Task: estimate the r2SCAN meta-GGA result for Ta₂WMo in Fm3̄m, no. 225.
Answer: lowest optical phonon at the zone centre (negative if imaginary) 166.7 cm⁻¹

Q: What does GGA-PBEsol give for LaGaF₆ in R3̄, no. 148 (at the lattice parameters of LaRhF₆)?
A: The lowest optical phonon at the zone centre (negative if imaginary) is 64.13 cm⁻¹, the mean electronic relative permittivity is 2.165, the long-wavelength refractive index (mean over directions) is 1.472 and the birefringence (extraordinary less ordinary index) is 0.014.